Q: What does r²SCAN+U give for ordered TlW1.5Mo0.5O6 (space group C2/m)?
A: The m*h (10° off [10−1]) is 0.95 m_e, the m*h (25° off [101]) is 2.0 m_e and the mh* (∥ b) is 2.2 m_e.

Q: What does r²SCAN+rVV10 shifted to the HSE06 gap give for NaRb2I3 (space group Immm)?
A: The na(589 nm) is 1.78, the b-axis refractive index at 589 nm is 1.78 and the c-axis refractive index at 589 nm is 1.79.